Computed values

compound	space group	theory	incompressibility [GPa]
monoclinic Y3Ga2Ge2	#12	DFT-r2SCAN	80
orthorhombic Ca2Ni5Zn5	#47	DFT-r2SCAN	107